Simulation summary

Ga₆NSb₂PAs₂ (Pm, #6) by PBEsol => density of states within about 0.4 eV of the Fermi level 0.153 states/eV per atom
In₃Ca₂ (Fdd2, #43), Pb substituting for In (PbIn) (site 1 of 2), 1 out of 18 by PBEsol => density of states within about 0.4 eV of the Fermi level 0.465 states/eV per atom
AlZn₄Au₃Sr₂ (C222, #21), Ga substituting for Zn (GaZn) (site 2 of 3), 1 out of 12 by HSE06 => density of states within about 0.4 eV of the Fermi level 0.382 states/eV per atom
IrAl3 (P63/mmc), Pt substituting for Ir, 25% Pt by rMS-RPBEl => density of states within about 0.4 eV of the Fermi level 0.193 states/eV per atom
Ti₂TaSr₃O₉ (P3̄m1, #164) by HSE06 => density of states within about 0.4 eV of the Fermi level 0.179 states/eV per atom
SnGa₄Zn₃Ca₂ (P4̄m2, #115) by AM05 => density of states within about 0.4 eV of the Fermi level 0.265 states/eV per atom
Hf6CN5 (Cmmm) by WC => density of states within about 0.4 eV of the Fermi level 0.258 states/eV per atom
Al₄PtCo₂Ru (C2/m, #12), Zn substituting for Co (ZnCo), 1 out of 8 by vdW-DF => density of states within about 0.4 eV of the Fermi level 0.337 states/eV per atom, spin polarisation near the Fermi level 2.38 %, net spin moment of the cell 1.405 μB, largest spin moment on one atom 0.433 μB
In₂Au₃Sb (C2/m, #12), neutral Sb vacancy (VSb), 36 atoms per supercell by r2SCAN (remark: doubtful) => density of states within about 0.4 eV of the Fermi level 0.342 states/eV per atom
Y₃CTe (Cmcm, #63), Hf substituting for Y (HfY) (14-fold site), 1 out of 18 by v2-sregTM => density of states within about 0.4 eV of the Fermi level 0.701 states/eV per atom
InAu₁₂Pd₃ (P4/mmm, #123) by r2SCAN+rVV10 => density of states within about 0.4 eV of the Fermi level 0.287 states/eV per atom
Mo₂V₅Nb (I4/mmm, #139), neutral Nb vacancy (Vac_Nb), 32 atoms per supercell by HSE06 => density of states within about 0.4 eV of the Fermi level 0.981 states/eV per atom
Mo₂TaSi₂C₅ (P3m1, #156) by vdW-DF-cx => density of states within about 0.4 eV of the Fermi level 0.505 states/eV per atom
AlCuPdY₃Mg₃ (P3, #143), neutral Y vacancy (VY), 27 atoms per supercell by r2SCAN => density of states within about 0.4 eV of the Fermi level 0.686 states/eV per atom
6R-TaSe2 (R3m), P substituting for Se (site 1 of 4), 1 in 16 by SCAN+rVV10 (remark: doubtful: the cells may differ in a second way, such as a distortion that only some of them made, so their differences needn't come from the stated change) => density of states within about 0.4 eV of the Fermi level 0.487 states/eV per atom
Pt₂IrLa₃ (C2/m, #12) by HSE06 => density of states within about 0.4 eV of the Fermi level 0.469 states/eV per atom
Zn₄Cu₂Mg (I4/mmm, #139), neutral Cu vacancy (VCu), 28 atoms per supercell by PBEsol => density of states within about 0.4 eV of the Fermi level 0.307 states/eV per atom
Mg3Y3RhCuZn (P3), La substituting for Y, 1 in 9 by LDA => density of states within about 0.4 eV of the Fermi level 0.787 states/eV per atom
AlAgZr (P31m, #157), neutral Ag self-interstitial (Agᵢ), 27 atoms per supercell by LDA => density of states within about 0.4 eV of the Fermi level 0.601 states/eV per atom
NbZrHf₂N₄ (R3̄m, #166), Pb substituting for Zr (PbZr), 1 out of 4 by HSE06 => density of states within about 0.4 eV of the Fermi level 0.256 states/eV per atom
RuO₂ (Pa3̄, #205), Cu substituting for Ru (CuRu), 1 out of 8 by AM05 => density of states within about 0.4 eV of the Fermi level 0.598 states/eV per atom
AuMg₂ (Pnma, #62), neutral antisite Mg on the Au sublattice (MgAu), 24 atoms per supercell by r2SCAN+SOC => density of states within about 0.4 eV of the Fermi level 0.320 states/eV per atom
In3Te4 (R-3m), Sb substituting for In (site 1 of 2), 1 in 12 by r2SCAN => density of states within about 0.4 eV of the Fermi level 0.264 states/eV per atom
1T-NbS₂, As substituting for S (AsS), 1 out of 18 by rVV10 => density of states within about 0.4 eV of the Fermi level 0.553 states/eV per atom